Computed values

Crystal	Space group	Case	Theory	Remark	Ionization potential [eV]
KBiSeTe	R3m	(11-20) surface, 8.7 Å film	r2SCAN+D4	-	4.65
NaYTl2Cl6	R-3	(11-20) slab, 11.3 Å film	SOGGA	-	6.79
YFBr2	-	neutral yttrium-site vacancy (VY) in a sheet, 36-atom cell	GGA-PBEsol	-	6.65
GeS	-	In substituting for Ge in a sheet, 1 in 16	GGA-PBEsol	doubtful	5.88
Rb2TlBr3	Immm	(001) surface, 7.2 Å film	TASK	-	5.09
C3NH5Br	-	nanosheet	GAM	-	6.58
RhTeBr	-	sulfur atom occupying a bromine lattice site (SBr) in a sheet, 1 in 12	GGA-PBEsol	-	5.18
Cd2Zn3S2Se3	Imm2	(100) surface, 8.0 Å film	BEEF-vdW	-	5.97